Compound; System; Theory; Remark; Result
free-standing (010) slab of monoclinic (P21/c) Hf0.5Zr0.5O2 with 6 cation layers; Hf and Zr in alternate planes, with 4 H2O taken up on each face per 27 Å² cell; r2SCAN on r2SCAN+rVV10 geometries; not checked against measurements; E_form from bulk monoclinic P21/c and free molecular H2O at 0 K -274.7 meV per cation
free-standing (001) slab of monoclinic (P21/c) HfO2 with 2 cation layers; with 2 H2O taken up on each face per 26 Å² cell; LDA on r2SCAN+rVV10 geometries; not checked against measurements; E_form from bulk monoclinic P21/c and free molecular H2O at 0 K -334.8 meV per cation
unsupported (101) nanosheet comprising 2 cationic layers of t-ZrO2 (P42/nmc); indexed on a 3.6 × 3.6 × 5.2 Å cell, with 4 H2O taken up on each face per 45 Å² cell; r2SCAN on r2SCAN+rVV10 geometries; not checked against measurements; "E_form from bulk monoclinic P21/c and free molecular H2O at 0 K -170.1 meV per cation; parent-crystal ΔE vs. bulk monoclinic (P21/c) 79.8 meV per cation"